{"compound": "YCoC", "space_group": "P42/mmc", "system": "at 300 K", "method": "DFT-r2SCAN", "median speed (heat carriers along the best direction) [km/s]": 2.5, "median lifetime (heat carriers along the best direction) [ps]": 20}
{"compound": "Cs2LiPO4", "space_group": "Cmc21", "system": "at 300 K", "method": "DFT-r2SCAN", "median speed (heat carriers along the worst direction) [km/s]": 1.4, "median lifetime (heat carriers along the worst direction) [ps]": 9.1}